Formula	Case	Method	Remark	Desorption rate constant at 200 °C, log10(k/s⁻¹)	Desorption rate constant at 300 °C, log10(k/s⁻¹)	Desorption rate constant at 400 °C, log10(k/s⁻¹)
Ti(CH3)2Cp2 adsorbed on Si-terminated C54-TiSi2(111)	-	detailed balance with unit sticking on rev-vdW-DF2	this method missed its lab check on binding energies	10.8	11.8	12.6
CH3Cl adsorbed on Al3Sc(111) exposing both Al and Sc atoms	-	detailed balance with unit sticking on optB88-vdW//rev-vdW-DF2	the same calculation in rev-vdW-DF2 missed its lab check on binding energies	8.7	9.7	10.4
CH3NH2* on tetragonal MoSi2(110) (Mo/Si termination)	-	detailed balance with unit sticking on rev-vdW-DF2	this method missed its lab check on binding energies	3.0	5.3	6.9
SiI2 adsorbed on Si-terminated PtSi(011) (axes b < a < c)	-	detailed balance with unit sticking on optB88-vdW//rev-vdW-DF2	the same calculation in rev-vdW-DF2 missed its lab check on binding energies	-6.4	-2.3	0.5
TiBr4 on Si-terminated TiSi(210) (b < c < a setting)	-	detailed balance with unit sticking on r²SCAN+rVV10//rev-vdW-DF2	the same calculation in rev-vdW-DF2 missed its lab check on binding energies	-8.5	-4.0	-0.9
SiHF3 on the (111) surface of molybdenum	-	detailed balance with unit sticking on r²SCAN+rVV10//rev-vdW-DF2	the same calculation in rev-vdW-DF2 missed its lab check on binding energies; some starts fell apart, so it may be short-lived	10.5	11.2	11.7
adsorbed PH3 on Si-terminated Mo3Si(110)	-	detailed balance with unit sticking on optB88-vdW//rev-vdW-DF2	the same calculation in rev-vdW-DF2 missed its lab check on binding energies	3.3	5.4	7.0
Ru(tmm)(CO)3 adsorbed on Ru(10-11)	tmm: trimethylenemethane	detailed balance with unit sticking on r²SCAN+rVV10//rev-vdW-DF2	the same calculation in rev-vdW-DF2 missed its lab check on binding energies	-34.3	-24.9	-18.4
SiBr3CH3 adsorbed on Si-terminated NbSi2(10-12)	-	detailed balance with unit sticking on r²SCAN+rVV10//rev-vdW-DF2	the same calculation in rev-vdW-DF2 missed its lab check on binding energies	12.2	12.9	13.4
Al(CH3)F2 adsorbed on CoAl(110) exposing both Al and Co atoms	-	detailed balance with unit sticking on r²SCAN+rVV10//rev-vdW-DF2	the same calculation in rev-vdW-DF2 missed its lab check on binding energies; some starts fell apart, so it may be short-lived; the slab's lower magnetic state isn't used	-1.6	1.7	4.0
surface-bound AlH2(acac) on Rh(111)	acac: acetylacetonate	detailed balance with unit sticking on rev-vdW-DF2	this method missed its lab check on binding energies; some starts fell apart, so it may be short-lived	-8.7	-3.8	-0.5
adsorbed C2H6 on Si-terminated CoSi2(111)	-	detailed balance with unit sticking on r²SCAN+rVV10//rev-vdW-DF2	the same calculation in rev-vdW-DF2 missed its lab check on binding energies	12.0	12.2	12.3